DFT results

1. Br1 Cs1 O3 (R3m, No. 160), (112̄0) surface plane, 16.1 Å film: DFT (LDA) ionization potential 6.7 eV